Computed values

Crystal  Space group  Case  Method  Remark  Result
amorphous In2O3  -  O atom (of a hydroxyl; neighbours In at 2.20 Å (which has 5 O), In at 2.24 Å (6 O), In at 2.35 Å (6 O); H at 0.990 Å; 0.99 Å from the defect) at interstitial H (charge -1; as a hydroxyl; nearest metals In at 2.6 Å, In at 2.7 Å, In at 2.8 Å, In at 2.9 Å and In at 3.0 Å)  DFT-r2SCAN  such values missed their lab check; a learned potential made the glass; metals trap two of the electrons, and in HSE06 such forms are almost never as stable as charge +1; includes a lasting rearrangement of the glass  NQCC C_Q for ¹⁷O -4.68 MHz; quadrupolar asymmetry 0.44
(001)-oriented SrTiO3/BaTiO3 perovskite superlattice  -  1 and 3 cation planes in turn, stress-free, space group Cm  r2SCAN+rVV10  not checked against measurements  oxygen character of the valence-band-edge states 0.99; Ti-projected weight of the conduction band edge 0.91; O-projected weight of the conduction band edge 0.08
freestanding HfO2 membrane with (-111) faces and 3 cation layers, derived from the monoclinic P21/c polymorph  -  with 4 H2O taken up on each face per 44 Å² cell  r2SCAN+rVV10  not checked against measurements; some molecules are loosely bound and turn easily; sensitive to the arrangement of H  relative change in interlayer spacing from the bulk value for cation layers 1 and 2 (layer 1 at the face with the higher vacuum level) -0.2 %; relative change in interlayer spacing from the bulk value for cation layers 2 and 3 (layer 1 at the face with the higher vacuum level) -0.1 %
hcp Ru(0001) after random deposition of 4.0 Cl atoms per nm² and a subsequent anneal  -  mean of 2 samples, 101 Å² surface cell  DFT-r2SCAN  the samples are probably one ordered structure  d(Ru–Cl), mean over bonds between added atoms and substrate 2.49 Å
Sr-site-substituted SrZrO3 in the perovskite structure (4 Ca per 8 f.u.)  -  one quasi-random cell, stress-free, space group Pm, pseudocubic axes a ≤ b ≤ c  DFT-PBEsol  the same calculation in PBEsol on the r2SCAN+rVV10 structure missed its lab check  a-axis high-frequency permittivity ε∞ 4.64; electronic dielectric constant ε∞ along b 4.68; cc component of the high-frequency dielectric tensor ε∞ 4.72
amorphous Al2O3 surface with OH at an areal density of 7.2 nm⁻²  -  O atom (bonded to C, and to Al of the surface) of intact adsorbed tBuCOOH, coverage 0.90 per nm²  PBEsol ΔSCF on r2SCAN+rVV10 geometries  not checked against measurements; one small patch, and a learned potential made the glass; the surface is metastable, as it has a lower form  core-level O 1s binding-energy shift (relative to O bonded to C in gaseous tBuCOOH) 0.38 eV
α-quartz SiO2  P3221  Si interstitial (Si_i), charge +3, spin 1/2, about C1 symmetry, nucleus: O with 3 Si at 1.72 to 1.78 Å, 1.78 Å from the atom with the most spin  r2SCAN on HSE06 geometries  this charge is never the stable one  e²qQ/h for ¹⁷O 5.81 MHz; integrated spin magnetization in the atom's Voronoi volume 0.052 electrons
gas-phase dissociation WO(NMe2)2⁻ → W(NMe2)2 + O⁻  -  -  ωB97M-V//ωB97X-D3(BJ)  not checked against measurements; a ground state's spin is unsure  dissociation energy at 0 K 6.65 eV